Computed values

compound & system & method & remark & isotropic ¹⁹F hyperfine coupling a [MHz] & axial ¹⁹F hyperfine coupling b (A∥ = a + 2b) [MHz] \\
\hline
4H-SiC & complex of a F interstitial and a Si-on-C antisite ($\mathrm{F_{i}}$–$\mathrm{Si_{C}}$), 4H polytype, charge 0, spin 1/2, on the hexagonal site of C, about Cs symmetry, nucleus: F with 4 Si at 1.90 to 2.07 Å, part of the defect, 1.9 Å from the atom with the most spin & PBEsol on HSE06 geometries & this charge is never the stable one; in a test radical the isotropic part was over 25% off the all-electron value & 260 & 129 \\